DFT results

Iron replacing tin (Fe(Sn)) in tetragonal rutile SnO2 (charge 0, spin 2, about D2h symmetry, nucleus: Sn with 6 O at 2.05 to 2.12 Å, 3.7 Å from the atom with the most spin, mean of 4 alike) was studied in HSE (remark: the isotropic part lacks core polarization), where its smallest-magnitude ¹¹⁹Sn A-tensor principal component equals -25.7 MHz, its ¹¹⁹Sn hyperfine A-tensor eigenvalue with the second-largest absolute value equals -26.0 MHz and its largest-magnitude ¹¹⁹Sn A-tensor principal component equals -28.4 MHz. Carbon replacing oxygen complexed with tin replacing silicon (C(O)–Sn(Si)) in α-quartz SiO2 (charge -1, spin 1/2, about C1 symmetry, nucleus: Sn with 3 O at 1.96 Å and 1 C at 2.02 Å, part of the defect, 2.02 Å from the atom with the most spin) was studied in HSE (remark: the isotropic part lacks core polarization), where its smallest-magnitude ¹¹⁹Sn A-tensor principal component equals 619 MHz, its ¹¹⁹Sn hyperfine A-tensor eigenvalue with the second-largest absolute value equals 712 MHz and its largest-magnitude ¹¹⁹Sn A-tensor principal component equals 727 MHz.